First-principles data

Crystal & Case & Functional & Remark & Result \\
\hline
amorphous SiO2 with a surface OH density of 4.1 nm⁻² & etch step (*O)SiF3 + PF5(g) → *OPF4 + SiF4(g) (PF5 breaking the last Si-O back bond; once the site has reacted with 2 HF), at the Si that starts bonded to F at 1.56, F at 1.57, F at 1.57 and O at 1.60 Å, whose 1.60 Å bond breaks, 1.45 nm² cell & HSE06-D3(BJ)//r²SCAN+rVV10 & not checked against measurements; a better way to the gas may need less; one patch of a glass that a learned potential made; one site of one small amorphous model; the surface is metastable, as it has a lower form & desorption energy of the gas-phase product 0.23 eV \\
Si(001)-(2×1):H at an in-plane strain of +3.0% & reaction H* + H* → H2(g) (recombinative desorption; both atoms leave one Si atom) with both atoms from the first of two neighbouring top atoms that aren't dimerised (SiH-H and SiH-H), 2.51 nm² cell & rev-vdW-DF2//r²SCAN+rVV10 & not checked against measurements; includes a rearrangement after desorption & desorption energy of the gaseous product -0.12 eV \\